First-principles data

Compound & Symmetry & Method & Theoretical band gap [eV] & measured \\
\hline
C₄H₁₄Cl₄N₂Sn & P2₁/c, monoclinic & HSE06 & 5.05 & - \\
triclinic H₃BO₃ & - & r2SCAN+rVV10 & 6.84 & - \\
ordered Rb₀.₅K₁.₅PdP & Pm, monoclinic & HSE06 & 0.00 & - \\
CeOs₄As₁₂ & Im3̄, cubic & r²SCAN & 0.00 & band gap 0.005 eV (filled skutterudite, polycrystal, resistivity) \\
MnN2F2 & C2/m & HSE06 & 5.03 & - \\
C₁₀H₁₄MnO₁₂ & C2/c, monoclinic & HSE06 & 3.85 & - \\
AgAuF₃ & P2₁/c, monoclinic & HSE06 & 2.07 & - \\
orthorhombic SnSe & Pnma, orthorhombic & GW (G0W0 from r2SCAN) & 1.31 & band gap 0.9 eV (approximate) \\
RhAu₃Zn₇ & Cmcm, orthorhombic & r²SCAN & 0.00 & - \\
AlVSbO₆ & P4₂nm, tetragonal & HSE06 & 3.11 & - \\
Rb₆GeF₁₂ & R3̄, rhombohedral & HSE06 & 0.00 & - \\
Tl₂ZrW₃O₁₂ & C2, monoclinic & r²SCAN & 3.39 & - \\
CaMg₂Se₃ & Immm, orthorhombic & HSE06 & 3.12 & - \\
TlGeIrO6 & P-31c & HSE06 & 0.26 & - \\
MnTe₂ & Pnnm, orthorhombic & HSE06 & 0.00 & - \\
SrLa₃Cu₂O₈ & Amm2, orthorhombic & r²SCAN & 0.00 & - \\
Ba2Eu2Bi2O & I4/mmm & HSE06 & 0.33 & - \\
CaAgO₂ & C2/m, monoclinic & HSE06 & 0.58 & - \\
SbTeBr & P3m1, trigonal & HSE06 & 1.26 & - \\
RaAgAmS₃ & C2/m, monoclinic & HSE06 & 1.27 & - \\
Rb₂SbO(OH)₅ & P1̄, triclinic & HSE06 & 4.97 & - \\
MoAs₂S & C2/m, monoclinic & HSE06 & 0.00 & - \\
Sr₂PN₃ & Cmce, orthorhombic & HSE06 & 3.39 & - \\
V₄OF₁₁ & P1̄, triclinic & HSE06 & 2.90 & - \\